{"compound": "gaseous CoI3", "system": "name: cobalt triiodide", "method": "B2GP-PLYP-D3(BJ)//ωB97X-D3(BJ)", "remark": "not checked against measurements", "ionisation energy (vertical) [eV]": 8.73, "IP_ad (cation rearranges during geometry optimization) [eV]": 8.80, "adiabatic electron affinity Eea [eV]": 4.15}
{"compound": "gaseous SnCl3(OtBu)", "system": "name: (tert-butoxo)trichlorotin", "method": "ωB97M-V//ωB97X-D3(BJ)", "remark": "not checked against measurements", "ionisation energy (vertical) [eV]": 10.34, "vertical first electron affinity [eV]": 0.78, "adiabatic electron affinity Eea [eV]": 2.13, "vertical detachment energy of the anion [eV]": 3.46}